First-principles data

- NbW2MoSe8 [Pmm2], -2% uniaxial strain along [001]: rev-vdW-DF2 elastic strain energy 4.397 meV per atom, applied uniaxial stress (σ > 0 for tension) -3.446 GPa
- GeSe [P6<sub>3</sub>mc, no. 186]: rev-vdW-DF2 total energy with respect to the NaCl-type structure 154.0 meV per atom
- Sc<sub>2</sub>Ge<sub>2</sub>S<sub>5</sub> [P-3m1, no. 164]: rev-vdW-DF2 (remark: doubtful) hole effective mass m<sub>h</sub>* harmonically averaged over directions 0.553 m_e
- ThCoGa<sub>4</sub> [Cmcm, no. 63]: PBEsol volume 17 A^3/atom
- CoPt<sub>2</sub>Ni<sub>3</sub>Si<sub>6</sub> [P4mm, no. 99], ε<sub>biax</sub> = +0.5% in the (001) plane: PW91 density of states within about 0.4 eV of the Fermi energy 0.276 states/eV per atom
- 8H-ZnS, (0001) in-plane biaxial strain of -3%, no out-of-plane cell relaxation: HSE06@PBE computed direct gap E<sub>g</sub>,dir 3.395 eV; vs experiment: unstrained ZnS (8H, P63mc): band gap = 3.83 eV
- TaGeSi [I4mm, no. 107], +1% strain applied along the [110] axis: PBE average lateral strain -0.108 %
- LiAgIn<sub>2</sub>Se<sub>4</sub> [I-4, no. 82]: PBEsol cell length a 6.013 Å, cell length c 11.74 Å, ρ<sub>calc</sub> 5.165 g cm⁻³, average nearest-neighbor distance 2.557 Å
- wurtzite CdSe [P63mc], -1% uniaxial strain along [0001]: PBEsol+D3(BJ) elastic strain energy 0.443 meV per atom, applied uniaxial stress (σ > 0 for tension) -0.515 GPa
- WReSe<sub>4</sub> [P-6m2, no. 187], at 2 GPa: HSEsol computed energy band gap 0.0 eV
- Nb5As6 [P63/mcm]: optB88-vdW density of states within about 0.4 eV of the Fermi energy 0.615 states/eV per atom
- ScPdSn [F-43m, no. 216]: LDA lowest zone-center optical phonon frequency (negative if imaginary) 159.7 cm⁻¹
- B2NP [P3m1]: r²SCAN lowest zone-center optical phonon frequency (negative if imaginary) 286.3 cm⁻¹
- ordered Sn<sub>0.125</sub>Si<sub>0.875</sub> [P-43m, no. 215]: PBEsol volume 22 A^3/atom
- KAgBr<sub>2</sub> [P-3m1, no. 164], ε<sub>biax</sub> = -0.75% in the (0001) plane: HSE06@PBE computed direct gap E<sub>g</sub>,dir 3.694 eV
- ordered Ga<sub>0.5</sub>Al<sub>0.5</sub>As<sub>0.5</sub>Sb<sub>0.5</sub> [P3m1, no. 156], ε<sub>biax</sub> = -1% in the (0001) plane: PBE lowest zone-center optical phonon frequency (negative if imaginary) 47.75 cm⁻¹
- rock-salt TaC [Fm-3m, no. 225]: PBE density of states within about 0.2 eV of the Fermi energy 0.321 states/eV per atom, avg. Fermi velocity v<sub>F</sub> 9.470 10⁵ m/s
- CoNiZnSn [P4mm, no. 99], ε<sub>biax</sub> = -2.4% in the (001) plane: PBE volume 14 A^3/atom
- KFeTiF<sub>6</sub> [Imma, no. 74]: PBE+U highest spin moment of any atom 3.790 Bohr magnetons
- ZrSnSe4, sheet, on the lattice of ZrSnS4: PBEsol work function φ 5.5 eV
- Ba<sub>2</sub>SrTi<sub>3</sub>O<sub>9</sub> [Cmmm, no. 65], ε<sub>biax</sub> = -1.5% in the (001) plane: PBEsol elastic strain energy 6.726 meV per atom, average in-plane stress (tensile positive) -5.878 GPa
- ZrSiO4 [P21], on the lattice of GeSiO4: SCAN computed direct gap E<sub>g</sub>,dir 5.576 eV
- YGa<sub>2</sub>AlN<sub>4</sub> [Pm, no. 6]: LDA hole effective mass m<sub>h</sub>* harmonically averaged over directions 2.041 m_e
- ordered Y<sub>3</sub>Sc<sub>0.5</sub>Ga<sub>0.5</sub>N<sub>4</sub> [C2/m, no. 12]: PBEsol cell length a 21.86 Å, b-axis length 3.347 Å, cell length c 5.865 Å, ρ<sub>calc</sub> 5.915 g cm⁻³, average nearest-neighbor distance 2.336 Å, ∠(a, c) of the conventional cell 95.95 deg
- HfVN<sub>2</sub> [P-6m2, no. 187]: PET-MAD-S 1.6 (machine-learned potential) bulk elastic modulus 277 GPa
- ZnCo2Ge [Fm-3m]: r²SCAN density of states within about 0.2 eV of the Fermi energy 0.597 states/eV per atom, avg. Fermi velocity v<sub>F</sub> 2.579 10⁵ m/s
- PbO, sheet: HSE03 computed energy band gap 3.3 eV
- Cd2Sn2AsP3 [Pc]: PBE volume 27 A^3/atom
- InGa3Te4 [P3m1]: r²SCAN+D3(BJ) E<sub>f</sub> -0.4 eV atom⁻¹
- Hf3TiSe8 [Pmm2]: HSE06+D3(BJ) computed energy band gap 1.1 eV
- Hf<sub>2</sub>TiSe<sub>6</sub>, ultrathin sheet, +1% in-plane uniaxial strain perpendicular to the shortest lattice vector: LDA (remark: doubtful) density of states within about 0.2 eV of the Fermi energy 0.126 states/eV per atom
- KTlI<sub>2</sub> [P-3m1, no. 164]: PBE0 computed energy band gap 4.4 eV